Calculated properties

Compound  Symmetry  Method  Remark  ScIr$_{3}$B$_{2}$–ScCo$_{3}$B$_{2}$ mixing energy (P6/mmm endmembers as reference) [meV/atom]
Ir$_{2}$CoScB$_{2}$  Cccm  GGA-PBEsol  doubtful: the cell and its end members may not have kept one structure  -4.216